Formula  Symmetry  System  Method  Remark  Result
Ge  Fd-3m  interstitial Na at the Lomer edge dislocation, Burgers vector 1/2⟨110⟩, line along ⟨110⟩, glide plane (001), core structure: 5/7 ring, one defect per 16.1 Å of line  r2SCAN  the crystal between the cell's cores is strongly sheared  d_min(Na–X) in bulk, X = any neighboring atom, charge state +1 2.61 Å; Löwdin charge of Na in the bulk, charge state +1 0.76 e
ZnTe  F-43m, no. 216  substitutional Na on the Zn site at the Te-core 30° Shockley partial, Burgers vector 1/6⟨112⟩, line along ⟨110⟩, glide plane (111), lowest core structure found, one defect per 17.3 Å of line  r2SCAN  -  nearest-neighbor distance of Na at the dislocation core, charge state +1 2.88 Å; net atomic charge of Na at the dislocation core from Löwdin population analysis, charge state +1 0.60 e; lowest-energy site to core center distance (q = +1) 0.4 Å; Voronoi excess volume, before segregation, of its most favourable core site at charge +1 -2.2 %